In-Ga-O in the amorphous phase (In:Ga at. ratio 1:2), Ga atom (with a share of the trapped electrons; neighbours O at 1.91, 1.98, 2.08 and 2.10 Å; nearest metal In at 2.75 Å; 1.63 Å from the defect) at an O vacancy holding one H (charge -1; as H on metal; the missing O was bonded to 1 In and 2 Ga; nearest metals Ga at 1.6 Å, In at 1.7 Å, Ga at 2.1 Å, Ga at 3.2 Å and Ga at 3.8 Å)
functional: r²SCAN
remark: such values missed their lab check; a learned potential made the glass; metals trap two of the electrons, and in HSE06 such forms are almost never as stable as charge +1; the sign means little, as η is near 1
quadrupole coupling C_Q of ⁷¹Ga: -12.8 MHz
field-gradient asymmetry η: 0.92

reaction Sc(MeCp)3* → Sc(cyclo[C(CH2)CHCHCHCH])(MeCp)2* + H* on Al/Sc-terminated Al3Sc(111) precovered with 3.4 C2H5 per nm², surface cell area 2.03 nm²
functional: r²SCAN+rVV10//rev-vdW-DF2
remark: the same calculation in rev-vdW-DF2 missed its lab check on clean surfaces' barriers; the surface itself rearranges; the layer rearranges into a higher form than its reference, and a lower one may exist; any barrier to entering the layer is left out
energy of the transition state relative to the gas-phase reactant: 0.42 eV

gas-phase protolysis Rh(EtCp)(cod) + HCl → Rh(cod)Cl + EtCpH, EtCpH: 1-ethylcyclopentadiene, cod: 1,5-cyclooctadiene
functional: ωB97M-V//ωB97X-D3(BJ)
Eckart tunneling factor at the highest transition state (100 °C): 1
Eckart tunneling factor at the highest transition state (200 °C): 1
Eckart tunneling factor at the highest transition state (300 °C): 1
Eckart tunneling factor at the highest transition state (400 °C): 1

a (001) superlattice of anatase TiO2 and GeO2, 5 and 1 cation planes in turn, stress-free, space group I-4m2, the ideal anatase cell's axes a ≤ b
functional: PBEsol on r²SCAN+rVV10 geometries
remark: not checked against measurements
mean Born effective charge of Ti along a: 6.43 e
mean Born effective charge of Ti along b: 6.43 e
mean Born effective charge of Ti along c: 5.44 e
mean Born effective charge of Ge along a: 4.26 e
mean Born effective charge of Ge along b: 4.26 e
mean Born effective charge of Ge along c: 4.77 e